Computed values

AuZn5 in P-62m by r2SCAN → energy of formation -0.12 eV/atom
VCrIr6 in P-6m2, Fe substituting for Ir (site 2 of 2), 1 in 18 by r2SCAN → density of states within about 0.4 eV of the Fermi level 0.615 states/eV per atom
Cd3SSeTe in Cc, (010) slab, 7.5-Å-thick slab by r2SCAN → surface energy 0.30 J/m2
MnGaAl intermetallic in P4_2/mmc, Mn_Ga× defect, cell size N_atoms = 24 by r2SCAN → density of states within about 0.4 eV of the Fermi level 0.497 states/eV per atom, spin polarisation near the Fermi level -26.72 %, net spin moment of the cell 20 μB, largest spin moment on one atom 3.705 μB